First-principles data

With B3LYP-D4/C-PCM, we obtain for the third transition state in the aqueous cleavage of the Si-O bond of Si(OH)3-OGe(OH)3 (a cluster model of SiGe's oxide) by HF2⁻ with NH4⁺ (3 further explicit waters, etchant at 1 mol/L, its parts already together, associative path; at this point: Si-O breaks) a Si(central)–O(leaving) bond length of 2.195 Å and an imaginary frequency magnitude of 93 cm-1. Calculations on the second transition state in the aqueous cleavage of the Si-O bond of Si-OH at a corner of the cube Si8O12, whose other corners bear H (a cluster model of SiO2) by acid hydrolysis with H3O⁺ (3 further explicit waters, etchant at 1 mol/L, associative path; at this point: Si-O breaks and 2 H transfers) with B3LYP-D4/C-PCM yield a Si(central)–O(leaving) bond length of 2.290 Å and an imaginary frequency magnitude of 116 cm-1. Calculations on the first transition state in the aqueous cleavage of the Si-O bond of SiH3-OH by water (3 further explicit waters, in pure water, associative path; at this point: Si-O forms and 2 H transfers) with B3LYP-D4/C-PCM yield a Si(central)–O(leaving) bond length of 1.836 Å, an imaginary frequency magnitude of 278 cm-1, an interatomic distance r(Si-O) for the developing bond of 1.862 Å and a ∠(forming bond, bond to LG) of 170 °. With B3LYP-D4/C-PCM, we obtain for transition state 2 of the aqueous H3O⁺ acid hydrolysis cleaving Si-O in SiF3-OSi(OH)3, a cluster representing SiO2 (6 further explicit waters, etchant at 1 mol/L, associative path; at this point: H transfer) a Si(central)–O(leaving) bond length of 1.896 Å and an imaginary frequency magnitude of 430 cm-1. Calculations on the second transition state in the aqueous cleavage of the Si-O bond of SiF3-OSi(OH)3 (a cluster model of SiO2) by H3PO4 (2 further explicit waters, etchant at 1 mol/L, associative path; at this point: Si-O forms) with B3LYP-D4/C-PCM yield a Si(central)–O(leaving) bond length of 1.687 Å, an imaginary frequency magnitude of 58 cm-1, an interatomic distance r(Si-O) for the developing bond of 2.714 Å and a ∠(forming bond, bond to LG) of 75 °. Calculations on the third transition state of the Si-O cleavage reaction in the aqueous etching of SiO2 by H3PO4 (modeled with the SiF3-OSi(OH)3 cluster) (6 further explicit waters, etchant at 1 mol/L, associative path; at this point: H transfer) with B3LYP-D4/C-PCM yield a Si(central)–O(leaving) bond length of 1.794 Å and an imaginary frequency magnitude of 387 cm-1. Calculations on transition state 2 of the aqueous H3O⁺ acid hydrolysis cleaving Si-O in Si(OSiH3)2F-OSiH3, a cluster representing SiO2 (3 further explicit waters, etchant at 1 mol/L, associative path; at this point: 2 H transfers) with B3LYP-D4/C-PCM yield a Si(central)–O(leaving) bond length of 1.637 Å and an imaginary frequency magnitude of 425 cm-1. With B3LYP-D4/C-PCM, we obtain for the intermediate in the aqueous cleavage of the Si-O bond of Si(OH)3-OB(OH)3⁻ (a cluster model of borosilicate glass) by OH⁻ with N(CH3)4⁺ (3 further explicit waters, etchant at 1 mol/L, its parts already together, associative path; at this point: adduct) a Si(central)–O(leaving) bond length of 1.642 Å. With B3LYP-D4/C-PCM, we obtain for the second transition state in the aqueous cleavage of the Si-O bond of Si(CH3)2(OH)-OSiH3 (a cluster model of a low-k organosilicate) by HF with H3PO4 (3 further explicit waters, etchant at 1 mol/L, its parts already together, associative path; at this point: Si-O breaks and 2 H transfers) a Si(central)–O(leaving) bond length of 1.944 Å and an imaginary frequency magnitude of 678 cm-1. With B3LYP-D4/C-PCM, we obtain for the third transition state in the aqueous cleavage of the Si-O bond of Si(C6H5)(OH)2-OSiH3 (a cluster model of a low-k film or a silane's monolayer) by HF with H3O⁺ (3 further explicit waters, etchant at 1 mol/L, its parts already together, associative path; at this point: H transfer) a Si(central)–O(leaving) bond length of 1.968 Å and an imaginary frequency magnitude of 430 cm-1. Calculations on the first transition state in the aqueous cleavage of the Si-O bond of Si-OH at a bridgehead of the cage Si(OSiH2O)3SiH (a cluster model of SiO2) by acid hydrolysis with H3O⁺ (3 further explicit waters, etchant at 1 mol/L, associative path; at this point: Si-O forms and H transfer) with B3LYP-D4/C-PCM yield a Si(central)–O(leaving) bond length of 1.683 Å, an imaginary frequency magnitude of 432 cm-1, an interatomic distance r(Si-O) for the developing bond of 2.015 Å and a ∠(forming bond, bond to LG) of 85 °. Calculations on the second transition state in the aqueous cleavage of the Si-O bond of Si(OH)3-OH by F⁻ (4 further explicit waters, etchant at 1 mol/L, associative path; at this point: Si-O breaks and H transfer) with B3LYP-D4/C-PCM yield a Si(central)–O(leaving) bond length of 2.534 Å and an imaginary frequency magnitude of 150 cm-1.